DFT results

At the RPBE level, the Cl_Se-Va_W complex in 2H-tungsten(IV) selenide (2H polytype, at the measured lattice, charge 0, C1 but nearly Cs symmetry) (remark: the ground state's spin is unsure) shows a mean distance from Cl to 2 W neighbours (for the defect's Cl) of 2.460 Å.